GaN, Cd–vacancy defect pair (CdGa–VN)
functional: HSE06
binding energy (positive = bound) for p-type limit, EF = Ev: 1.69 eV
binding energy (positive = bound) for EF = Ev + Eg/2: 1.77 eV
binding energy (positive = bound) for n-type limit, EF = Ec: 1.66 eV
binding energy (positive = bound) for neutral defects: 4.39 eV

pseudobrookite MgTi2O5, native O interstitial (O_i)
functional: HSE06
(3+/2+) triple donor level above the valence band: 0.49 eV
(3+/2+) triple donor level below the conduction band: 4.00 eV
(2+/+) double donor level above the valence band: 1.07 eV
(2+/+) double donor level below the conduction band: 3.41 eV
(+/0) donor level above the valence band: 1.29 eV
(+/0) donor level below the conduction band: 3.19 eV